OsTe2 (Pnnm, orthorhombic) by r2SCAN+rVV10 => net magnetic moment μ 0.00 μB per atom